{"formula": "tetragonal MoRu₂IrAl₂", "sg": "#107", "xc": "optPBE-vdW", "average DOS within approximately ±0.4 eV of the Fermi level [states/eV per atom]": 0.513}
{"formula": "monoclinic LaBi₂Sb", "sg": "#12", "xc": "HSE06 hybrid DFT", "calculated band-gap energy [eV]": 0.00}